BaCaMgAs$_{2}$ in Cmc2$_{1}$ by r²SCAN+rVV10 -> average Ba Bader charge 1.33 e, average Ca Bader charge 1.39 e, average Mg Bader charge 1.55 e, average As Bader charge -2.14 e
Nb$_{6}$Mo$_{3}$Mn in P2$_{1}$/m by r²SCAN -> average Nb Bader charge 0.38 e, average Mo Bader charge -0.63 e, average Mn Bader charge -0.38 e
YRu$_{2}$Ge$_{2}$B in P4/mmm by r²SCAN -> average Y Bader charge 1.74 e, average Ru Bader charge -0.37 e, average Ge Bader charge -0.32 e, average B Bader charge -0.36 e
La2Pd4AlSi3 in P-4m2 by r²SCAN -> average La Bader charge 1.59 e, average Pd Bader charge -1.24 e, average Al Bader charge 1.56 e, average Si Bader charge 0.07 e